cubic perovskite lead metastannate (Pm-3m) by PBE => energy of formation -1.4 eV/atom
ScCa2TaO6 (Pmm2) by LAK (remark: doubtful: it includes the strain energy of another functional's geometry) => energy of formation -3.4 eV/atom
CaLaAuSi3 (Amm2) by PBE (remark: doubtful: it includes the strain energy of another functional's geometry) => energy of formation -0.7 eV/atom
Sc4IrCuAl2 (R-3m) by SevenNet-0 (machine-learned potential) => energy of formation -0.6 eV/atom
Ba2Ti2N3F3 (Cm) by PBE => energy of formation -2.1 eV/atom
K2OsF5Br (I4mm) by PBEsol (remark: doubtful: it includes the strain energy of another functional's geometry) => energy of formation -2.0 eV/atom
Pb2SSe (R-3m) by PBEsol (remark: doubtful: it includes the strain energy of another functional's geometry) => energy of formation -0.5 eV/atom
TaWS4, two-dimensional structure by MACE-MPA-0 (machine-learned potential) => energy of formation -0.9 eV/atom